Task: estimate the r2SCAN-D4/SMD//B3LYP-D4 result for the aqueous oxidation of the Si-Si bond of Si(SiH3)3-SiH3 (a silicon cluster model) by H2O2 with F⁻ (stepwise oxidation by 1 molar preassociated etchant with 3 added explicit waters) (remark: this method missed its lab check).
Answer: Gibbs energy of the reactant complex relative to the separated reactants (25 °C) 23.3 kJ/mol, Gibbs energy of the intermediate relative to the separated reactants (with the bond broken and nothing in its place, 25 °C) 42.6 kJ/mol, Gibbs energy of the second transition state relative to the separated reactants (2 Si-O bonds form, O-O breaks and H transfer, 25 °C) 64.9 kJ/mol and Gibbs energy of the product complex relative to the separated reactants (25 °C) -436.6 kJ/mol

Task: estimate the ωB97M-V/C-PCM//B3LYP-D4 result for the aqueous cleavage of the Si-Si bond of Si(NH2)3-SiH3 (a cluster model of silicon-rich nitride) by OH⁻ (3 further explicit waters, etchant at 1 mol/L, associative path) (remark: this method missed its lab check).
Answer: Gibbs energy of the reactant complex relative to the separated reactants (25 °C) 37.8 kJ/mol, Gibbs energy of the first transition state relative to the separated reactants (Si-O forms, 25 °C) 58.4 kJ/mol, Gibbs energy of the first intermediate relative to the separated reactants (adduct, 25 °C) 22.4 kJ/mol, Gibbs energy of the second transition state relative to the separated reactants (Si-Si breaks, 25 °C) 30.1 kJ/mol, Gibbs energy of the second intermediate relative to the separated reactants (with the bond broken and a new group on the center, 25 °C) -19.9 kJ/mol and Gibbs energy of the third transition state relative to the separated reactants (H transfer, 25 °C) -7.7 kJ/mol

Task: estimate the PBE0-D3(BJ)/SMD//B3LYP-D4 result for the aqueous cleavage of the Ga-As bond of Ga(OH)2(H2O)-AsH2 (a cluster model of GaAs) by H3PO4 (6 further explicit waters, etchant at 1 mol/L, a path on which the metal first binds the new group) (remark: this method missed its lab check; includes the metal's uptake of water; the metal may hold too few waters).
Answer: Gibbs energy of the reactant complex relative to the separated reactants (25 °C) -28.8 kJ/mol, Gibbs energy of the first transition state relative to the separated reactants (Ga-O forms, 25 °C) 3.6 kJ/mol, Gibbs energy of the first intermediate relative to the separated reactants (with the bond whole and a new group other than water on the metal, 25 °C) -43.9 kJ/mol, Gibbs energy of the second transition state relative to the separated reactants (H transfer, 25 °C) 29.6 kJ/mol, Gibbs energy of the second intermediate relative to the separated reactants (with the bond whole and a new group other than water on the metal, 25 °C) 4.2 kJ/mol and Gibbs energy of the product complex relative to the separated reactants (25 °C) -8.5 kJ/mol

Task: estimate the ωB97M-V/SMD//B3LYP-D4 result for Ti–O bond cleavage in Ti(OH)2F-OTi(OH)3 (a cluster model of TiO2) by HF in aqueous solution (extra explicit waters: 3, etchant: 1 M, path: new group binds to the metal first) (remark: this method missed its lab check; includes the metal's uptake of water; the metal may hold too few waters; forms with a further bridge, which can be much lower, were left out).
Answer: Gibbs energy of the reactant complex relative to the separated reactants (25 °C) -16.9 kJ/mol, Gibbs energy of the first transition state relative to the separated reactants (Ti-F forms, 25 °C) 0.5 kJ/mol, Gibbs energy of the intermediate relative to the separated reactants (with the bond whole and a new group other than water on the metal, 25 °C) -53.0 kJ/mol, Gibbs energy of the second transition state relative to the separated reactants (Ti-O breaks, 25 °C) -4.1 kJ/mol and Gibbs energy of the product complex relative to the separated reactants (25 °C) -25.5 kJ/mol

Q: What does LC-ωPBE-D3(BJ)/SMD//B3LYP-D4 give for Si–O bond cleavage in SiF3-OSi(OH)3 (SiO2 cluster model) by acetic acid in aqueous solution (with 3 extra explicit water molecules and 1 M etchant, via an associative route) (remark: this method missed its lab check)?
A: The Gibbs energy of the reactant complex relative to the separated reactants (25 °C) is 15.0 kJ/mol, the Gibbs energy of the first transition state relative to the separated reactants (Si-O forms, 25 °C) is 20.7 kJ/mol, the Gibbs energy of the first intermediate relative to the separated reactants (adduct, 25 °C) is 15.7 kJ/mol, the Gibbs energy of the second transition state relative to the separated reactants (Si-O forms, 25 °C) is 43.4 kJ/mol, the Gibbs energy of the second intermediate relative to the separated reactants (adduct, 25 °C) is 16.7 kJ/mol and the Gibbs energy of the third transition state relative to the separated reactants (Si-O breaks and H transfer, 25 °C) is 49.9 kJ/mol.